First-principles data

Compound	Space group	System	Functional	Theoretical minimum direct band gap [eV]
Cs2NaLuCl6 double perovskite	Fm-3m	-	PBE	5.325
zirconium silicate	P2/c	on the lattice of ZrTiO4	PBEsol+U	3.521